Calculated properties

- beta-Ga$_{2}$O$_{3}$ [C2/m], chromium atom occupying a gallium lattice site, 4i lattice site, nearest-neighbour shell of 6 O atoms, mean separation 2.00 Å: r2SCAN with HSE06 band edges (remark: a further charge may be stable; the carriers may be the host's own; a charge may not be stable; this method missed its lab check) maximum stable charge state, q$_{max}$ 2 e
- 1T-HfS2 [P-3m1], W on Hf's site: HSE06 maximum stable charge state, q$_{max}$ 2 e, lowest stable net charge -1 e
- CuAu-I GaAlAs$_{2}$, interstitial gold atom, alloy with an ordered atomic arrangement: r2SCAN with HSE06 band edges (remark: a lower state may be missing) maximum stable charge state, q$_{max}$ 1 e, lowest stable net charge -1 e
- rhombohedral GeTe, gallium atom occupying a germanium lattice site: HSE06 (remark: this method missed its lab check) maximum stable charge state, q$_{max}$ 0.00 e, lowest stable net charge -1 e
- sphalerite ZnSe, chlorine atom occupying a selenium lattice site: r2SCAN with HSE06 band edges (remark: this method missed its lab check) maximum stable charge state, q$_{max}$ 1 e, lowest stable net charge 0.00 e
- GaAl7N8 [Cm], interstitial Mg, an ordered alloy: HSE06 (remark: a lower state may be missing; the carriers may be the host's own; a further charge may be stable; this method missed its lab check) maximum stable charge state, q$_{max}$ 2 e, lowest stable net charge 0.00 e
- bixbyite In2O3 [Ia-3], Zr on In's site, on the 24d site with 6 O neighbours at a mean 2.19 Å: HSE06 (remark: a further charge may be stable; this method missed its lab check) maximum stable charge state, q$_{max}$ 1 e, lowest stable net charge 0.00 e
- zinc-blende GeSi, hydrogen atom occupying a germanium lattice site: HSE06 (remark: a charge may not be stable) maximum stable charge state, q$_{max}$ 1 e, lowest stable net charge -2 e
- α-Al$_{2}$O$_{3}$ [R$\bar{3}$c], chromium atom occupying an aluminum lattice site: r2SCAN with HSE06 band edges (remark: a further charge may be stable; the carriers may be the host's own; a charge may not be stable; this method missed its lab check) maximum stable charge state, q$_{max}$ 3 e
- sinoite (Si$_{2}$ON$_{2}$), interstitial aluminum atom: r2SCAN with HSE06 band edges (remark: a lower state may be missing) maximum stable charge state, q$_{max}$ 3 e, lowest stable net charge -3 e
- 3C-SiC [F$\bar{4}$3m], rhenium atom occupying a carbon lattice site: HSE06 (remark: a further charge may be stable; a charge may not be stable) maximum stable charge state, q$_{max}$ 3 e
- hexagonal BN, interstitial potassium atom: HSE06 (remark: a lower state may be missing; a further charge may be stable; this method missed its lab check) maximum stable charge state, q$_{max}$ 1 e, lowest stable net charge 0.00 e
- ferroelectric LiNbO3 [R3c], Cr on Li's site: r2SCAN with HSE06 band edges (remark: a further charge may be stable; this method missed its lab check) maximum stable charge state, q$_{max}$ 5 e, lowest stable net charge 0.00 e
- diamond cubic Si [Fd$\bar{3}$m], interstitial copper atom: HSE06 (remark: a lower state may be missing; this method missed its lab check) maximum stable charge state, q$_{max}$ 1 e, lowest stable net charge 0.00 e
- HfZrO$_{4}$ [P$\bar{1}$], phosphorus atom occupying a zirconium lattice site, alloy with an ordered atomic arrangement: r2SCAN with HSE06 band edges (remark: this method missed its lab check) maximum stable charge state, q$_{max}$ 1 e, lowest stable net charge -1 e
- InAl$_{7}$N$_{8}$ [Cm], zinc atom occupying an aluminum lattice site, ordered alloy, Wyckoff position 4b, coordinated by 4 N at an average distance of 1.90 Å: DD-RSH-CAM (remark: a lower state may be missing; a further charge may be stable; this method missed its lab check) maximum stable charge state, q$_{max}$ 1 e, lowest stable net charge -1 e
- GeAsSe [Pnna], phosphorus atom occupying a selenium lattice site: HSE06 (remark: not checked against measurements) maximum stable charge state, q$_{max}$ 1 e, lowest stable net charge -1 e
- 2H-MoS$_{2}$ [P6$_{3}$/mmc], ruthenium atom occupying a molybdenum lattice site: DD-RSH-CAM maximum stable charge state, q$_{max}$ 1 e
- 2H-MoSe2 [P63/mmc], interstitial Zn: DD-RSH-CAM (remark: a further charge may be stable; a lower state may be missing; this method missed its lab check) maximum stable charge state, q$_{max}$ 2 e, lowest stable net charge 0.00 e
- Ga on Se's site in free-standing monolayer 2H-WSe2: HSE06 highest thermodynamically stable charge state 1 e, lower end of the range of stable charges -1 e
- wurtzite GaN [P63mc], Hg on Ga's site: HSE06 (remark: a charge may not be stable; not checked against measurements) maximum stable charge state, q$_{max}$ 1 e, lowest stable net charge -1 e
- zinc-blende InAs, molybdenum atom occupying an indium lattice site: r2SCAN+rVV10 with HSE06 band edges (remark: a further charge may be stable; this method missed its lab check) maximum stable charge state, q$_{max}$ 1 e, lowest stable net charge 0.00 e
- cubic AlP, tantalum atom occupying an aluminum lattice site: r2SCAN with HSE06 band edges maximum stable charge state, q$_{max}$ 2 e, lowest stable net charge 0.00 e
- B$_{4}$C [Cm], nitrogen atom occupying a carbon lattice site, Wyckoff 2a site, 4-fold coordinated by B, mean neighbour distance 1.56 Å: r2SCAN with HSE06 band edges (remark: this method missed its lab check) maximum stable charge state, q$_{max}$ 1 e, lowest stable net charge -1 e